Formula & Symmetry & System & Theory & Remark & Result \\
\hline
WC-type TaN & - & S on the N site adjacent to a N-site vacancy, most stable configuration on the diffusion path & PBEsol & a rival form or path lies close; not checked against measurements & lowest eigenvalue of the elastic dipole tensor (positive for lattice expansion) 19.4 eV; middle principal value of the elastic dipole tensor P_ij (positive = expands the crystal) 19.4 eV; elastic dipole tensor, max. principal value (> 0 for expansion) 20.1 eV \\
gaseous ZnEtI & - & name: ethyliodozinc & binary-encounter-Bethe (BEB) theory on G0W0 levels//ωB97X-D3(BJ) & not checked against measurements & Maxwell-averaged electron ionisation rate coefficient ⟨σv⟩ at T_e = 2 eV 6.1e-16 m³/s; Maxwell-averaged electron ionisation rate coefficient ⟨σv⟩ at T_e = 3 eV 4.4e-15 m³/s; Maxwell-averaged electron ionisation rate coefficient ⟨σv⟩ at T_e = 5 eV 2.5e-14 m³/s; Maxwell-averaged electron ionisation rate coefficient ⟨σv⟩ at T_e = 10 eV 1.2e-13 m³/s \\
MgO & Fm-3m & interstitial Be, in the lowest form on its migration path & HSE06 & not checked against measurements & elastic dipole P at charge +2, Fermi level at the valence band maximum, with P_ij = P δ_ij (positive for expansion of the host) 11.5 eV \\
wet-etch step in which OH⁻(aq) cleaves the Si-Si bond of SiH3-SiH3 (cluster model of Si) & - & microsolvated by 2 extra waters, 1 mol/L etchant, associative route & r2SCAN-D4/SMD//B3LYP-D4 & this method missed its lab check; the change with temperature is unreliable & decadic logarithm of the Eyring–Polanyi rate per bond in s⁻¹ at 80 °C with etchant at 1 mol dm⁻³ 6.0 \\
monoclinic (P21/c) ZrO2 with Al on 6.25% of cation sites and H on 3.12% of anion sites & - & stress-free, Zr30Al2O62H2 SQS supercell, one configuration & r²SCAN & - & mean strain-clamped static permittivity, electronic plus ionic 19.4; smallest eigenvalue of the static ε_r tensor at zero strain change 16.3; intermediate principal value of the clamped static dielectric tensor 20.0; ε_max^S (static, largest principal value) 22.0 \\
amorphous In-Ga-Zn-O (In:Ga:Zn = 4:1:1) & - & O atom (bonded to 1 In, 1 Ga and 1 Zn; 3.51 Å from the defect) at an O vacancy (charge +2; the missing O was bonded to 2 In and 1 Ga; nearest metals In at 2.5 Å, Ga at 2.6 Å, In at 2.6 Å, In at 3.2 Å and In at 3.5 Å) & r²SCAN & such values missed their lab check; a learned potential made the glass & ¹⁷O NMR quadrupolar coupling parameter C_Q 4.83 MHz; asymmetry parameter η of the electric field gradient tensor 0.46 \\
second transition state in the aqueous cleavage of the Si-O bond of Si(OH)2-O in the ring Si(OH)2O(SiH2O)4 (a cluster model of SiO2) by water (helped by NH3) & - & 3 further explicit waters, etchant at 1 mol/L, associative path; at this point: Si-O breaks & B3LYP-D4/C-PCM & - & r(Si–O_leaving) 2.269 Å; imaginary frequency (absolute value) 202 cm-1 \\
HfO2/nitrided SiO2 on Si(001) & - & Si atom (bonded to 1 F at 1.59 Å, 1 O at 1.64 Å and 2 Si at 2.34 Å; bonded to the added F; 0.5 Å into the Si from the Si/SiO2 interface at the channel's upper face) at a Si dangling bond (backed by two Si and one O) with added F (charge 0; 0.2 Å into the amorphous SiO2 from the Si/SiO2 interface at the channel's upper face) in a stack & PBEsol ΔSCF on HSE06 geometries & atoms' shifts narrowly missed their lab check; one small model of the interface; the frozen core made Si's shifts 12% too large in test molecules & Si 2p XPS chemical shift from the mean binding energy inside the defect-free silicon 1.75 eV; initial-state Si 2p CLS vs. the mean line of the defect-free Si interior 1.00 eV; final-state contribution to the Si 2p core-level shift relative to the mean line inside defect-free Si 0.75 eV \\
GaN & #186 & Ga primary knock-on atom (PKA), wurtzite phase, 74 eV PKA bonded to 4 N, 192 atoms, T = 0 K, launched ~3° off [11-20] and 33° off the vector to a bonded neighbor, aimed to miss the Ga atom 3.2 Å ahead by 0.2 Å, one MD run & PBEsol on r2SCAN geometries & not checked against measurements & stored energy of the relaxed damage 7.40 eV \\
nitrided SiO2 on the (0001) and (000-1) faces of 4H-SiC & - & O atom (bonded to 2 Si at 1.63 to 1.64 Å with an angle of 119°; 3.6 Å from the defect's centre; 0.9 Å into the amorphous SiO2 from the interface at the Si face (0001) of 4H-SiC) at interstitial H (charge -1; 3.1 Å into the amorphous SiO2 from the interface at the Si face (0001) of 4H-SiC) in a stack & PBEsol ΔSCF on HSE06 geometries & atoms' shifts narrowly missed their lab check; one small model of the interface & ΔBE (O 1s, same atom, with defect minus without) -0.38 eV; O 1s core-level shift in the initial-state approximation, with respect to the same atom in the absence of the defect -0.40 eV; final-state term of ΔE_B(O 1s) relative to the same atom in the defect-free model 0.02 eV \\
bcc W & - & V_{W}-mediated Ta_{W} diffusion, path: the lowest for long-range travel & PBEsol & this method missed its lab check & lowest principal component of the activation elastic dipole tensor, transition state minus the orientation average of the ground state (positive if the crystal expands) -4.9 eV; second-largest eigenvalue of the migration dipole tensor P_sad − ⟨P_gs⟩, ground state averaged over its orientations, positive sign for dilation 4.1 eV; largest principal value of the saddle-point elastic dipole tensor relative to the orientationally averaged ground-state dipole tensor (positive for lattice expansion) 4.9 eV \\
clean Cu(110) & - & band of the antisymmetric Si-C stretch of CH3 bonded to Si (mixed with the rock of CH3 bonded to Si; one mode per cell) at the reacting site after the step SiMe3(NMe2) → SiMe3* + NMe2*, supercell cross-section 1.1 nm² & PBEsol & not checked against measurements; the product may have lower forms & infrared band strength per cell for out-of-plane polarisation 0.4 km/mol \\
surface reaction CH3OH(ads) + F(ads) → CH3O(ads) + HF(ads) on Ru(0001) bearing 11.8 preadsorbed F per nm² & - & cell cross-section 1.02 nm^2 & RPBE//rev-vdW-DF2 & an adsorbed state may be short-lived; only an estimate, as no saddle converged & reverse barrier referenced to the products adsorbed separately 1.20 eV \\
gaseous La(vinyl)3 & - & name: trivinyllanthanum & ωB97X-D3(BJ) & - & zero-point energy 3.288 eV \\
α-cristobalite SiO2(101) with 4.9 single silanols per nm² & - & band of the O-H stretch of weakly hydrogen-bonded OH bonded to Si (the higher in wavenumber of 2 such; 2 modes per cell) at the reacting site after the step Sn-O-H* + HfCl4 → Sn-O-HfCl3* + HCl (earlier: SnCl4 binds at O-H and loses Cl as HCl, then H2O replaces the grafted group's Cl with OH, releasing HCl (three times)), 1.6 nm² cell & PBEsol & the product may have lower forms & bond length averaged over the stretching bonds 0.979 Å \\
WC & #187 & freestanding 0.71 nm (0001) film, thickness 5 atomic layers, two W-terminated surfaces, plus an ordered top-side Cl adlayer, areal density 6.8 at./nm², T = 300 K, I ∥ [11-20], resolved by atomic-sphere weights & r²SCAN & the adsorbed atoms are so close that they probably repel and overlap & ballistic conductance fraction on the Cl adatoms 1.8 %; fraction of the ballistic conductance carried by layer 1 from the top (W) 34.7 %; fraction of the ballistic conductance carried by layer 2 from the top (C) 1.8 %; fraction of the ballistic conductance carried by layer 3 from the top (W) 20.1 %; fraction of the ballistic conductance carried by layer 4 from the top (C) 3.7 %; fraction of the ballistic conductance carried by layer 5 from the top (W) 37.8 % \\
Ta & P42/mnm & Ni migration by the interstitial mechanism & PBEsol on r2SCAN geometries & not checked against measurements; a lower path may be missing & highest saddle-point energy along the Ni diffusion path relative to bulk Ni 2.41 eV \\
Al(N(CH3)2)2Cl* → Al(N(CH3)2)2* + Cl* on the Al-terminated NiAl(100) surface & - & - & optB88-vdW//rev-vdW-DF2 & this method puts whole depositions too far uphill & reaction energy E_rxn, non-interacting separate adsorbates 0.26 eV \\
hydroxylated monoclinic HfO2(-111), with 2.3 terminal OH, 2.3 bridging OH and 2.3 H2O per nm² & - & reaction O-H* + Sn(NMe2)4 → O-Sn(NMe2)3* + HNMe2 (first ligand exchange), 1.31 nm² cell & HSE06-D3(BJ)//r2SCAN+rVV10 & r2SCAN+rVV10 missed its lab check on barriers; a barrierless path may exist & E_a from the adsorbed state 0.12 eV; apparent barrier referenced to separated reactants -1.31 eV; reverse reaction barrier relative to the adsorbed product state 0.07 eV \\
wurtzite AlN & - & Mg on the Al site adjacent to Y on the Al site, charge +1, spin 1, about C1 symmetry, nucleus: Y with 5 N at 2.14 to 2.83 Å, part of the defect, 2.19 Å from the atom with the most spin & HSE06 & the isotropic part lacks core polarization & A_iso(⁸⁹Y) -11.0 MHz; axial component b of the ⁸⁹Y hyperfine tensor (where A∥ = a + 2b) -7.24 MHz \\
Au replacing Si near the interface of SiO2 on Si(001) & - & d_int = 3.6 Å (in Si, from interface #1) & HISS & one site in one model; shallow levels aren't counted & stable charge state q for E_F = E_V (Si) 1 e; stable charge state with the Fermi level at the conduction band minimum of Si -1 e \\
InN in the P63mc structure containing 8.9×10²⁰ tin impurities per cubic centimeter on 2.78% of the indium lattice positions & - & without spin-orbit coupling, periodic arrangement of neutral dopant atoms, undoped bulk r2SCAN cell dimensions & r²SCAN & the same calculation in HSE06 missed its lab check & BM shift (undoped host, RBA, same electron density n) 1.741 eV; optical effective mass of the undoped host in the rigid-band approximation at the same electron concentration 0.426 mₑ; unscreened ħω_p (undoped host, rigid bands, same electron concentration) 1.70 eV \\
reaction Ir(EtCp)(chd)* → Ir(cyclo[CH2CHCHCHCHCH])(EtCp)* + H* on Ir(211) precovered with 7.7 O per nm² & - & 1.82 nm² cell, chd: 1,3-cyclohexadiene & optB88-vdW//rev-vdW-DF2 & the same calculation in rev-vdW-DF2 missed its lab check on clean surfaces' barriers; an adsorbate's ring lies on the surface, and has nearly left its metal; a lower path may have been missed & activation barrier relative to the adsorbed reactant 0.17 eV \\
MgAl2O4 spinel & Fd-3m & Zr on Mg's site & HSE06 & less sure for a partly filled d or f shell; the host's gap may be too narrow & (2+/+) double donor level above the valence band 5.26 eV; (2+/+) double donor level below the conduction band 1.93 eV; (+/0) donor level above the valence band 6.49 eV; (+/0) donor level below the conduction band 0.69 eV \\
clean C54-TiSi2(001) slab & - & F atom (bonded to C, and to Ti of the surface) of intact adsorbed CF3, surface concentration Γ = 0.64 nm⁻² & PBEsol ΔSCF on r2SCAN+rVV10 geometries & not checked against measurements; the thin slab distorts; the surface is metastable, as it has a lower form & F 1s binding energy shift relative to F bonded to H in gas-phase HF (work function of the adsorbate-free surface added) -3.25 eV \\
cubic In2O3 & - & Tc on the In site, charge +2, spin 1, on the In site with 6 O at a mean 2.19 Å, about C2 symmetry, nucleus: O with 1 Tc at 1.92 Å and 3 In at 2.31 to 2.36 Å, 1.92 Å from the atom with the most spin, mean of 2 alike & HSE06 & - & p-projected spin magnetization within the atom's PAW sphere 0.053 electrons \\
bilayer of α-In2Se3-type In2S3 (fourfold side down) on α-In2Se3-type In2S3 (fourfold side up) in AcBbA AbBcA stacking & - & vertical pressure P_z = 4 GPa, site labels in bottom-up order, uppercase anions & optB86b-vdW & not checked against measurements; a layer's own planes slip at some shifts, so it may keep its form only by symmetry & energy (enthalpy) relative to AcBbA BcCaB stacking 330.32 meV per unit cell; interlayer separation measured between the facing planes of atoms 3.244 Å \\
amorphous In-Zn-O with In:Zn = 1:3 & - & O atom (bonded to 2 In and 2 Zn; 3.39 Å from the defect) at an O vacancy with one H 3.5 Å away (charge -1; as H on metal; the missing O was bonded to 1 In and 3 Zn; the metals nearest to the vacant site are Zn at 1.5 Å, Zn at 2.0 Å, Zn at 2.1 Å, In at 2.1 Å and In at 3.5 Å) & r²SCAN & not checked against measurements; a learned potential made the glass; it may ionize in a larger cell; metals trap two of the electrons, and in HSE06 such forms are almost never as stable as charge +1; without the cell's charged background, about 0.2 eV higher per unit of positive charge; with the core hole its sign may differ & initial-state O 1s binding energy relative to the average for oxygen in the defect-free film -0.14 eV; initial-state ΔBE(O 1s) vs. the same atom without the defect -0.32 eV \\
bimolecular gas-phase exchange Sc(CH3)2Br + Al(CH3)3 → Sc(CH3)3 + Al(CH3)2Br & - & - & collision-limit rate theory on r2SCAN-D4//ωB97X-D3(BJ) & not checked against measurements; no saddle was found, and the real rate may be far lower; the pair may be trapped as a complex & log10 k_∞ at 100 °C (upper limit, k_∞ in cm³ molecule⁻¹ s⁻¹) -18.8; log10 k_∞ at 200 °C (upper limit, k_∞ in cm³ molecule⁻¹ s⁻¹) -16.6; log10 k_∞ at 300 °C (upper limit, k_∞ in cm³ molecule⁻¹ s⁻¹) -15.2; log10 k_∞ at 400 °C (upper limit, k_∞ in cm³ molecule⁻¹ s⁻¹) -14.2 \\
GaN in the P63mc structure containing 6.1×10²⁰ zirconium impurities per cubic centimeter on 1.39% of the gallium lattice positions & - & neutral dopants in a periodic supercell, undoped r2SCAN lattice parameters & r²SCAN & the same calculation in HSE06 missed its lab check & SOC-induced change in the optical effective mass (undoped host, rigid-band approximation, same electron concentration) 0.0 % \\
unsupported 6-cation-layer ZrO2 (101) slab cleaved from the tetragonal P42/nmc phase & - & hkl for a 3.6 × 3.6 × 5.2 Å cell, bare, 1 × (Zr → Ba) and 1 V_O per 45 Å² cell, dopants mid-slab & r2SCAN on r2SCAN+rVV10 geometries & not checked against measurements; includes the doped film's leaving its phase & Ba incorporation energy per Ba (rock-salt BaO in, monoclinic ZrO2 out) 0.579 eV per Ba; abs. change in face-to-face E_vac offset (doped vs. undoped) 0.45 eV \\
uncovered (0001) surface of the hexagonal phase of La2O3 & - & ordered monolayer of the thiol C12H26S (R-SH → RS* + H*, R = dodecyl, H* on a surface anion), coverage 2.99 molecules nm⁻², 2 per surface cell & rev-vdW-DF2 & this kind of calculation missed its lab check; such tilts were far too large; includes a rearrangement of the surface & mean chain tilt from the substrate normal 58 degrees \\